DFT results

ZnSn2CuO4 (P4mm); GGA-PBE; E_form: -1.09 eV per atom
Cu2In2S3Se (C2, No. 5); PET-OMat-S (machine-learned potential); E_form: -0.48 eV per atom
LaRu2P2 (lanthanum ruthenium phosphide) (I4/mmm, No. 139); SevenNet-0 (machine-learned potential); E_form: -1.07 eV per atom
Cu2AlGaO4 (copper aluminum gallium oxide) (Imm2, No. 44); SevenNet-0 (machine-learned potential); E_form: -1.73 eV per atom
Fe4V4Si7 (iron vanadium silicide) (I4/mmm, No. 139); GGA-PBE; E_form: -0.48 eV per atom
Li6CTe (P-6m2, No. 187); GGA-PBEsol; E_form: -0.11 eV per atom
Sn6SSe2Te3 (C2/m); DFT-LDA (remark: doubtful: it includes the strain energy of another functional's geometry); E_form: -0.33 eV per atom
TiVS4, sheet; PET-OMat-S (machine-learned potential); E_form: -1.06 eV per atom
CdBeSSe (Pmm2); DFT-LDA (remark: doubtful: it includes the strain energy of another functional's geometry); E_form: -0.71 eV per atom
CuNbO3 (copper niobium oxide) (Cc, No. 9); MACE-MPA-0+D3(BJ) (machine-learned potential); E_form: -1.94 eV per atom
Cd2Sn2S3Te (Pmmm, No. 47); SevenNet-l3i5 (machine-learned potential); E_form: -0.39 eV per atom
SnPb3S2Se2, nanosheet; MACE-MPA-0 (machine-learned potential); E_form: -0.47 eV per atom
HfWO4 (hafnium tungsten oxide) (Pc, No. 7); GGA-PBEsol (remark: doubtful: it includes the strain energy of another functional's geometry); E_form: -2.57 eV per atom
YScInN3 (P3m1); GGA-PBE (remark: doubtful: it includes the strain energy of another functional's geometry); E_form: -1.06 eV per atom
LaSnAlTiO6 (F-43m, No. 216); SevenNet-0 (machine-learned potential); E_form: -2.78 eV per atom
HfSnO4 (R-3m); r²SCAN (remark: doubtful: it includes the strain energy of another functional's geometry); E_form: -2.73 eV per atom